Computed values

compound	symmetry	theory	bulk modulus K [GPa]
CsF4V	P-62m	PET-OMat-S (machine-learned potential)	27